DFT-PBEsol gives hexagonal YKO₂ (space group P6₃/mmc) (at 10 GPa) a G_Hill of 66.02 GPa, an E_Hill of 169.6 GPa, a C11 of 251.6 GPa, a C12 of 94.85 GPa and a C13 of 74.82 GPa.
DFT-HSE06 gives CdHfO3 (space group R-3) a volumetric mass density of 8.568 g/cm^3, a mean nearest-neighbour distance of 2.079 angstrom, a lattice parameter a of 5.505 angstrom, a c lattice constant of 15.02 angstrom and a mean distance between the hafnium site and the 6 closest atoms of 2.084 angstrom.
MACE-MPA-0 (machine-learned potential) predicts that trigonal Pt₂Ru₅Si₂Ge₂ (space group P3m1) (at 20 GPa) has a cell volume per atom of 13.7 A^3/atom.
DFT (LDA) predicts that cubic TaKN₂ (space group Fd3̄m) has an electron effective mass m* of 0.45 m_e.
rigid-ion Morse (force field) gives orthorhombic SnGeO₄ (space group Cmmm) (-2.4% biaxial strain in the (100) plane) a cell volume per atom of 10.3 A^3/atom.
DFT (LDA) predicts that Mg8Ag6AlSn (space group I4/mmm) has an electronic density of states near the Fermi level (within about 0.4 eV) of 0.312 states/eV per atom.
HSE06+D3 gives rhombohedral CO₁₄ (space group R3̄m) (remark: doubtful: two programs disagree under rVV10) a calculated E_gap of 6.53 eV.
DFT-r2SCAN predicts that orthorhombic Ce₂N₂Cl₅ (space group Cmmm) has a calculated E_gap of 0.00 eV.